DFT results

| compound | space group | case | method | remark | result |
|---|---|---|---|---|---|
| Cs single atom on pristine 1H-phase WS$_2$ monolayer, free-standing | - | where it lands | r2SCAN+rVV10 | - | Bader charge on the Cs atom 0.91 e; r$_{min}$(Cs–S) 3.41 Å |
| gas-phase reaction Cr(CO)5(PF3) → Cr(CO)4(PF3) + CO | - | - | r2SCAN-D4//PBE0-D3(BJ) | this method missed its lab check | BDE_298 194.8 kJ mol⁻¹ |
| reaction RuCp2* + O* → Ru(cyclo[CCHCHCHCH])(Cp)* + OH* on Ru(0001) precovered with 10.1 O per nm² | - | 1.59 nm² cell | harmonic transition-state theory on r2SCAN+rVV10//rev-vdW-DF2 | the same calculation in rev-vdW-DF2 missed its lab check on clean surfaces' barriers; includes a transfer of charge that depends on the cell, and is probably overstated; may be too fast, as any rise to the separated fragments isn't counted | log₁₀(k$_1$/s⁻¹), forward step, per site with θ = 1 for each adsorbed reactant, T = 200 °C 1.4; log₁₀(k$_1$/s⁻¹), forward step, per site with θ = 1 for each adsorbed reactant, T = 300 °C 3.2; log₁₀(k$_1$/s⁻¹), forward step, per site with θ = 1 for each adsorbed reactant, T = 400 °C 4.5 |
| CH$_3$C(CH$_3$)NH/Rh(111) adsorption system | - | - | rev-vdW-DF2 | - | ΔZPE_ads 0 eV; q$_{ads}$ (Bader) -0.27 e; adsorption-induced work function shift Δφ for a surface area of 1.01 nm² per adsorbate -0.80 eV; wavenumber of the stiffest harmonic adsorbate mode 3265 cm^-1 |
| zinc-blende InAs | F-43m | Ta on In's site | DD-RSH-CAM | a further charge may be stable; this method missed its lab check | upper limit of the stable charge-state range 2 e; lowest stable charge state q 0.00 e |
| rhombohedral BaTiO$_3$ | - | substitutional Sr on the Ba site (Sr$_{Ba}$), with the pure elements as reservoirs | HSE06 hybrid DFT | not checked against measurements | defect formation energy with E$_F$ halfway between the VBM and CBM -0.11 eV; most stable charge state with the Fermi level at midgap 0.00 e; formation energy at the VBM for charge state 0 -0.11 eV |
| Ag | Fm-3m | free-standing (100) nanofilm (thickness 3.08 nm), 15 atomic layers, 300 K, current along [001] | PBEsol + non-self-consistent spin-orbit coupling on rescaled r2SCAN geometries | not checked against measurements | G$_{ball}$/W 33.0 G₀/nm; ballistic conductance normalised to cross-sectional area 0.840 ×10¹⁵ S/m²; conductance per unit cross section relative to bulk in the ballistic limit 0.966; σ/σ$_{bulk}$ (same constant τ) 0.940 |
| low-density a-InGaZnO$_4$ (ρ = 5.53 g/cm³) | - | Zn atom (neighbours O at 1.94, 2.00 and 2.03 Å; nearest metal Zn at 2.74 Å; 2.17 Å from the defect) at an O vacancy holding one H (charge 0; as H on metal; the missing O was bonded to 3 In and 1 Zn; nearest metals In at 1.8 Å, Zn at 2.2 Å, In at 2.5 Å, In at 2.7 Å and In at 2.8 Å) | r2SCAN meta-GGA | a learned potential made the glass; it may ionize in a larger cell; this form is never the stable one in HSE06 | atomic s spin population ρ$_s$ in the PAW sphere 0.055 electrons; p spin population ρ$_p$ inside the atom's PAW sphere 0.053 electrons; d contribution to the atomic spin moment inside the PAW sphere 0.013 electrons |
| gaseous LaFCl2 | - | name: dichlorofluorolanthanum | CCSD(T)//ωB97X-D3(BJ) | not checked against measurements | adiabatic ionisation energy 10.06 eV; vertical electron affinity (VEA) 1.18 eV; adiabatic electron affinity (EA_a) 1.25 eV; VDE (anion) 1.42 eV |
| self-trapped holes (a peroxide at charge +2) in amorphous In-Ga oxide (In:Ga = 2:1) | - | on atoms within a few Å of an O site at the top of the valence band, originally bonded to Ga at 1.81 Å, In at 2.08 Å, In at 2.14 Å, Fermi level at the conduction band minimum, against the perfect film | HSE06 (relaxed in HSE06) | a learned potential made the glass; not checked against measurements, and a related check on crystals missed; one site in one model | E$_{form}$, charge state +1 1.71 eV |
| removal of one bromine atom from an isolated InFBr molecule to leave InF | - | - | ωB97M-V//ωB97X-D3(BJ) | not checked against measurements | dissociation energy at 0 K 1.20 eV |
| isolated system of one neutral boron atom and one neutral manganese atom | - | lowest electronic state found, the interaction energy over the bare nuclei's repulsion | scalar-relativistic r2SCAN | not checked against measurements | interatomic screening function at 0.35 Å separation 0.146; interatomic screening function at 0.4 Å separation 0.119; interatomic screening function at 0.45 Å separation 0.0987; interatomic screening function at 0.5 Å separation 0.0819; interatomic screening function at 0.6 Å separation 0.0546; interatomic screening function at 0.7 Å separation 0.0352 |
| gaseous ZrMe3⁻ | - | singlet, anion of: trimethylzirconium | PBE0-D3(BJ)//ωB97X-D3(BJ) | - | triplet energy relative to the singlet (without ZPE) 0.24 eV |
| removal of one hydrogen atom from an isolated RuO$_2$H$_2$ molecule to leave RuO$_2$H | - | - | B2GP-PLYP-D3(BJ)//ωB97X-D3(BJ) | not checked against measurements | dissociation energy at 0 K 3.01 eV |
| an As dangling bond (backed by one As, one Ga and one In) with added OH near the interface of Al2O3 on As-terminated In0.5Ga0.5As(001) | - | 0.9 Å into the In0.5Ga0.5As from interface 1, the upper As-terminated (001) face of In0.5Ga0.5As against Al2O3 | r2SCAN meta-GGA | one site in one model; the passivant doesn't stay bonded at the defect; the defect moves or rebonds away from this site; this method missed its lab check | r(O-H) at charge -1 0.964 Å; harmonic O-H bond-stretching frequency, q = -1 3745 cm^-1; anharmonic oxygen-hydrogen stretching wavenumber, charge -1 3550 cm^-1; harmonic O–D stretching frequency, charge state -1 2726 cm^-1; anharmonic O-D stretch wavenumber at charge state -1 2623 cm^-1 |
| excess Ir atom in non-crystalline TiN | - | relaxed from the largest voids, mean over sites | r2SCAN meta-GGA | a learned potential made the glass | Bader partial charge of iridium at rest, not at the saddle point -0.66 e; volume enclosed by the zero-flux surfaces around Ir at its equilibrium site 19.4 Å3; Ir magmom, relaxed site 0.0 μB; d$_{min}$(Ir–X) at rest, X = any neighbouring atom 2.02 Å |